First-principles data

r²SCAN+rVV10 gives the band of the skeletal bend at N bonded to two C and Hf (mixed with the skeletal bend at Hf bonded to N and four O; one mode per cell) at the reacting site before the step O-Hf(NEtMe)(OH)2* + H2O → O-Hf(OH)3* + HNEtMe (earlier: Hf(NEtMe)4 binds at O-H and loses NEtMe as HNEtMe, then H2O replaces the grafted group's NEtMe with OH, releasing HNEtMe (twice)) on α-cristobalite SiO<sub>2</sub>(101) surface with 4.9 single silanol groups per nm² (simulation cell of 1.6 nm²) (remark: such values missed their lab check in r2SCAN+rVV10) a harmonic vibrational frequency of 436 1/cm and a harmonic frequency with H replaced by D of 388 1/cm.